Calculated properties

formula  space group  functional  ΔE_f [eV per atom]
Sc₂Mg₂Pt₃ intermetallic  I4/mmm  r2SCAN  -1.05
ScSbO₄  P2/c  r²SCAN+rVV10  -2.62